Computed values

Calculations on the CHC* adlayer on hexagonal MoSi2(10-11) (Si termination) (in-plane cell area 1.07 nm²) with RPBE//rev-vdW-DF2 (remark: not checked against measurements; lies above a mixture of thinner and denser layers in rev-vdW-DF2) yield an adsorbate formation energy averaged over the layer, 5.6 nm⁻², with chemical potentials set by CH4(g) and H2(g) of 3.61 eV. Calculations on a Zn atom (bonded to 4 O; 3.48 Å from the defect) at an O vacancy holding one H (charge -1; as H on metal; the missing O was bonded to 1 In, 1 Ga and 2 Zn; nearest metals Zn at 1.6 Å, Zn at 1.9 Å, Ga at 2.2 Å, In at 2.6 Å and Ga at 3.0 Å) in amorphous phase of InGaZnO4 (3 K/ps quench) with HSE06 on r²SCAN geometries (remark: such values missed their lab check; a learned potential made the glass; metals trap two of the electrons, and in HSE06 such forms are almost never as stable as charge +1) yield a ⁶⁷Zn quadrupolar coupling constant C_Q of 24.1 MHz. Calculations on CHCHCHCHCHO* + O* -> CHCHCHCHCO* + OH* on Rh (111) with RPBE//rev-vdW-DF2 (remark: a lower path, on which other bonds change too, may exist) yield an E_TS − E_IS, with the reactants adsorbed separately as the initial state of 1.75 eV. With LAK on r²SCAN geometries, we obtain for an H atom (neighbours Zn at 1.63 Å (which has 3 O), Zn at 1.73 Å (3 O); nearest O at 2.50 and 2.60 Å) at interstitial H (charge -1; as H on metal; nearest metals Zn at 1.6 Å, Zn at 1.7 Å, Zn at 2.6 Å, Zn at 2.6 Å and Zn at 2.8 Å) in amorphous In-Zn oxide (In:Zn = 1:3) (remark: such values missed their lab check, which had only other elements; a learned potential made the glass; usually not the lowest form at this charge; includes a lasting rearrangement of the glass) a C_Q (e²qQ/h) of ²H of 0.058 MHz and a η_Q of 0.50. Calculations on the etch step (*C)3SiH + CH3(g) → (*C)3Si• + CH4(g) (CH3• taking H) on 4H-SiC(0001), with one H on each top Si atom (0.98 nm² cell) with r²SCAN+rVV10 (remark: this method missed its lab check on barriers; on the hexagonally stacked one of this polytype's two terraces; semilocal DFT tends to lower or remove radicals' barriers) yield a ΔE‡ relative to the adsorbed reactants of 0.15 eV, a relative TS energy (separated reactants = 0) of 0.07 eV, a ΔE‡_rev (adsorbed products → TS) of 0.88 eV and an effective barrier (largest energy rise from an earlier to a later state along the pathway, including desorption) of 0.15 eV. Calculations on the reaction O-SiMe3* + MgCp2 → O-Mg(C5H5)* + Si(C5H5)Me3 (inhibitor's displacement; following O-H* + SiMe3(NMe2) → O-SiMe3* + HNMe2; the grafted Si is bonded to one O of the surface) on alpha-cristobalite SiO2 (101) surface, single silanol coverage 4.9 /nm² (A = 1.63 nm² per surface cell) with HSE06-D3(BJ)//r²SCAN+rVV10 (remark: not checked against measurements) yield a ΔE_ads before reaction (negative if bound) of -0.91 eV, an energy of the separated products relative to the separated reactants of 0.56 eV, a reaction energy ΔE, separated reactants → separated products, at the most favorable site found of 0.46 eV, an E(adsorbed products) − E(separated reactants), before desorption of -0.34 eV and an energy of desorption of the gaseous product of 0.89 eV. Calculations on a 3-atom Cu cluster on Si0.5Ge0.5(100)-(2×1), with one H on each dimer atom (lowest form found, unreacted with the surface) with r²SCAN+rVV10 (remark: this method missed its lab check; an atom lies within the surface; includes the cost of raising sunken adatoms to the surface; rests on an intact structure that is metastable against reacting with the surface; the flat form isn't level) yield an energy gain per atom on clustering of isolated adatoms (positive if clustering is favourable) of 0.50 eV and a dissociation energy for loss of one atom as an isolated adatom of 0.70 eV. With PBEsol ΔSCF on r²SCAN+rVV10 geometries, we obtain for a surface O atom (bonded to 2 Hf, and to Zr of the adsorbate; accepting an H bond from O; 0.7 Å below the adsorbate-free surface's top heavy atom) beside reacted ZrCl4 (split into Cl3Zr (on Hf and O) and Cl (on Hf)) on OH-terminated m-HfO2(-111) (terminal OH: 2.3 nm⁻², bridging OH: 2.3 nm⁻²) (surface coverage 0.76 nm⁻²) (remark: its lab check passed, but had no case like this; other products may be lower) an O 1s core-electron binding energy (CEBE) from the adsorbate-free substrate's vacuum level on a scale anchored to one measured line of 535.65 eV and an O 1s binding energy shift relative to the substrate peak of 0.30 eV. With r²SCAN+rVV10, we obtain for the band of the symmetric P-H stretch of PH2 bonded to Si (one mode per cell) at the reacting site after the step PH3(g) → PH2* + H* (at an adatom and the nearest rest atom (bare Si and bare Si)) on clean Si(111)-2×2 with adatoms (in-plane cell area of 1.5 nm²) (remark: the product may have lower forms) an avg. bond length (stretching bonds) of 1.424 Å and a Cartesian force constant of the bonded pair projected onto the bond axis of 19.4 eV/Å². With optB88-vdW//rev-vdW-DF2, we obtain for CH2CNCH* + O* -> CHCNCH* + OH* on Ir (111) (remark: not checked against measurements) a ΔE_r (each adsorbed species calculated separately) of 0.08 eV. Calculations on the reaction CHNH* → CH* + NH* on Mo(321) with r²SCAN+rVV10//rev-vdW-DF2 (remark: not checked against measurements) yield a ΔE_r (each adsorbed species calculated separately) of -1.06 eV. Calculations on the gas-phase reaction e + SiO(OH) → OH⁺ + SiO + 2e with r²SCAN-D4//ωB97X-D3(BJ) (remark: not checked against measurements) yield a thermochemical onset at 0 K of 15.84 eV. Calculations on a single Cu interstitial in amorphous SiOₓ, x = 1.5 (q = +1, midgap Fermi level, mean over the most stable site in each supercell) with HSE06 on r²SCAN geometries (remark: not checked against measurements; the glass is a bond-switching model; the glass settled further in some cells) yield an insertion energy relative to an isolated Cu atom of -0.82 eV. Calculations on an O atom (of a hydroxyl; neighbours Zn at 1.93 Å (which has 4 O), Ga at 1.99 Å (5 O); H at 0.991 Å; 0.99 Å from the defect) at interstitial H (charge -1; as a hydroxyl; nearest metals Zn at 2.3 Å, Zn at 2.3 Å, Ga at 2.5 Å, Ga at 2.8 Å and In at 3.0 Å) in a-InGaZnO (In:Ga:Zn = 1:1:2) with HSE06 on r²SCAN geometries (remark: such values missed their lab check; a learned potential made the glass; metals trap two of the electrons, and in HSE06 such forms are almost never as stable as charge +1) yield a ¹⁷O C_Q of -4.46 MHz and a η_Q of 0.59. Calculations on LuTe3 (Cmcm) (r2SCAN structure, axes a < c < b) with hybrid DFT (HSE06) (remark: without dispersion, so weakly bound layers or chains may lie too far apart) yield a mean Fermi velocity v_F of 17.2 ×10⁵ m/s. Calculations on a Si dangling bond (backed by three Si, a model of the Pb1 centre) with Al in place of the Si near the interface of SiO2 on Si(001) (0.7 Å from interface 2 on the Si side) with hybrid DFT (HSE06) (remark: one site in one model; a hybrid's energy for a metal is a doubtful reference; not checked against measurements) yield a passivation reaction energy (negative if exothermic) exchanging atoms with fcc Al and Si (Fermi level at mid-gap of Si) of -0.22 eV. Calculations on MoO2Cl2 adsorbed on a full inhibitor layer of aniline (bound by aniline → C6H6N* + ½ H2; 1.9 per nm²) on clean Ru(0001) surface (10 Pa gas pressure, 1.57 nm² cell) with transition-state theory on rev-vdW-DF2//r²SCAN+rVV10 (remark: not checked against measurements; with estimated vibrations) yield a log10(θ) at adsorption-desorption equilibrium for the intact molecule, 400 °C, reactions ignored of 0.0. With HSE06-D3(BJ)//r²SCAN+rVV10, we obtain for the reaction La* + 3 F* → La vacancy + LaF3(g) at a top La atom (originally bonded to 9 F) on LaF3(0001) (1.33 nm² cell) (remark: not checked against measurements) a desorption energy of the volatile etch product of 5.88 eV. With DFT (r2SCAN), we obtain for a native Zr interstitial in monoclinic O2Zr (in the q = +2 charge state) a net atomic charge from Bader analysis for one Zr atom 0.0 Å from the center of the defect of 1.97 e, a mean Bader charge per atom for 3 O atoms lying 2.1 Å from the defect center of -1.33 e, a mean Bader charge per atom for 2 O atoms lying 2.2 Å from the defect center of -1.35 e, a mean Bader charge per atom for 2 O atoms lying 2.5 Å from the defect center of -1.38 e, a net atomic charge from Bader analysis for one Zr atom 2.6 Å from the center of the defect of 2.33 e and a net atomic charge from Bader analysis for one Zr atom 2.8 Å from the center of the defect of 2.51 e. Calculations on Zn on Ga's site in wurtzite GaN (P63mc) (net spin 1 μB at charge 0 and 0 μB at charge -1) with HSE06 + one-dimensional multiphonon theory (remark: from an extrapolated curve; near or past the s-wave limit, so it only shows fast capture; such values missed their lab check badly, and real capture can be far faster) yield a direct multiphonon-emission cross section for valence-band hole capture at room temperature, q = -1 of 2.3e-12 cm², a direct multiphonon-emission cross section for valence-band hole capture at 150 K, q = -1 of 4.8e-12 cm², a direct multiphonon-emission cross section for valence-band hole capture at 450 K, q = -1 of 1.4e-12 cm², a nonradiative hole capture coefficient at room temperature, direct multiphonon emission, for a centre initially in charge state -1 of 2.3e-05 cm³/s and an E_a of the hole-capture cross-section σ_p(T) around 300 K (initial charge state q = -1) of -0.03 eV. With ωB97M-V//ωB97X-D3(BJ), we obtain for the gas-phase dissociation LaEtCl2⁺ → LaCl2 + C2H5⁺ (remark: not checked against measurements) a ΔE_diss(0 K) of 3.19 eV. Calculations on gaseous GaMe(OSiMe3) (name: methyl(trimethylsiloxo)gallium) with binary-encounter-Bethe (BEB) theory on Hartree-Fock orbitals with an ωB97M-V threshold (remark: not checked against measurements) yield a rate coefficient for ionization by electron impact (Maxwell–Boltzmann distribution, k_BT_e = 2 eV) of 5.4e-16 m³/s, a rate coefficient for ionization by electron impact (Maxwell–Boltzmann distribution, k_BT_e = 3 eV) of 3.8e-15 m³/s, a rate coefficient for ionization by electron impact (Maxwell–Boltzmann distribution, k_BT_e = 5 eV) of 2.4e-14 m³/s and a rate coefficient for ionization by electron impact (Maxwell–Boltzmann distribution, k_BT_e = 10 eV) of 1.3e-13 m³/s. Calculations on Hf at the coincidence interface of Cu(111) with bcc Ta(110) (one impurity atom per 0.78 nm², near-coincidence match of 14:10 surface cells, in-plane rotation 10.2°, misfit accommodated by straining the tantalum 3.1% and -2.7%) with RPBE (remark: not checked against measurements; an idealized interface, with no sites tried inside the Ta) yield an energy change on moving the solute from a substitutional site in bulk Cu to the most stable segregation site of -0.42 eV. With DFT-PBEsol, we obtain for a vacancy on the Ti sublattice complexed with Pd incorporated on the Ti sublattice in C54 Si2Ti (Fddd) (at the global minimum of its migration energy profile) (remark: a rival form or path lies close; not checked against measurements) a minimum principal component of the elastic dipole tensor (positive = expansive) of -9.4 eV, a middle principal value of the elastic dipole tensor P_ij (positive = expands the crystal) of -4.2 eV and a largest principal value of the elastic dipole tensor (positive for lattice expansion) of -0.6 eV. With r²SCAN + T-matrix and Boltzmann transport, we obtain for Sb on Ga's site in zinc-blende GaAs (F-43m) (charge +1, 1 unpaired electron, no free-carrier scattering, 1e20 defects/cm³) (remark: this method missed its lab check on dopants that give free carriers; the defect's scattering is probably a little low; leaves out scattering by the defect's spin or reorientation) a κ_L (300 K, defect IFC perturbation only) of 20.7 W m⁻¹ K⁻¹. With r²SCAN+rVV10, we obtain for an individual Se atom on a suspended, defect-free hexagonal bilayer SiO2 membrane (permeation TS) a perpendicular distance to the sheet mid-plane of 1.87 Å, a Bader charge q on the Se atom of -0.09 e, a magnetic moment in the PAW sphere of Se of 1.05 μB, a distance d(Se–O) from the guest Se to the sheet's closest O of 2.73 Å, a distance d(Se–Si) from the guest Se to the sheet's closest Si of 3.08 Å and a largest sheet-atom displacement of 0.12 Å. With DFT (r2SCAN), we obtain for N on O's site in amorphous Ga2O3 (mean over sites) (remark: a learned potential made the glass; not checked against measurements, and a related check on crystals missed; the RPA puts such levels lower in energy) an E_c − ε(+/−) of 1.34 eV. With DFT (r2SCAN), we obtain for an In atom (neighbours O at 2.12, 2.13, 2.16, 2.18, 2.23 and 2.39 Å; nearest metal In at 3.08 Å; 4.46 Å from the defect) at an O vacancy (charge +1; the missing O was bonded to 3 In and 1 Zn; nearest metals In at 1.9 Å, In at 2.1 Å, In at 2.7 Å, Zn at 2.7 Å and In at 3.6 Å) in a-InGaZnO (In:Ga:Zn = 5:1:3) (remark: a learned potential made the glass; it may ionize in a larger cell; this form is never the stable one in HSE06) a l = 0 component of the spin population in the atom's PAW augmentation sphere of 0.002 electrons, a n_p↑ − n_p↓ within the atomic PAW sphere of 0.001 electrons and a l = 2 spin population in the atom's PAW augmentation sphere of 0.001 electrons. With rev-vdW-DF2, we obtain for the fragmentation of adsorbed Ti(C2H4)F3 into TiF3 and C2H4 adspecies on Al-terminated Al3Ti(110) (remark: this method missed its lab check) an E_a from the adsorbed reactant of 0.82 eV. With hybrid DFT (HSE06), we obtain for a vacancy on the O sublattice complexed with a vacancy on the O sublattice in ordered Hf0.5Zr0.5O2 (Pc) (ordered alloy, ground-state structure in each charge state) (remark: its two charges lie on unlike sites or axes; not checked against measurements) an ε(+/0) − E_v of 3.91 eV, a dε(+1/0)/dP, referenced to the VBM of -5 meV/GPa and a pressure dependence of the (+1/0) level depth below E_C, d(E_C − E_T)/dP of 16 meV/GPa. Calculations on an O vacancy near the interface of HfO2/SiO2 on Si(110) (interface 2: first SiO2/HfO2 interface, depth in amorphous HfO2: 4.8 Å, nearest neighbors of site: 3 Hf) with TASK (remark: one site in one model; shallow levels aren't counted; a lower structure may be missing) yield a charge state of lowest formation energy over the whole Si band gap of 2 e. Calculations on Ge3Ta5 (I4/mcm) (r²SCAN geometry) with r²SCAN+SOC + Boltzmann transport with a constant mean free path (remark: the same calculation in r2SCAN missed its lab check; the mean Hall coefficient's sign depends on the scattering that is assumed) yield an initial slope dρ_H/dB of the ordinary Hall resistivity for B ∥ a at 295 K (negative if electron-like) of -6.21 ×10⁻¹⁰ m³/C, a 295 K low-field ordinary Hall coefficient (B along c, electrons negative, holes positive) of -1.15 ×10⁻¹⁰ m³/C and an ordinary R_H at 295 K (low-field limit, directional average, negative if electron-like) of -4.53 ×10⁻¹⁰ m³/C.